DFT results

Compound  Space group  System  Functional  RPA energy released on H2 uptake [eV per molecule]
rhombohedral ordered ScSb0.5As0.5  R-3m  reaction: uptake_H2  the RPA on a reaction (on r2SCAN's orbitals)  0.03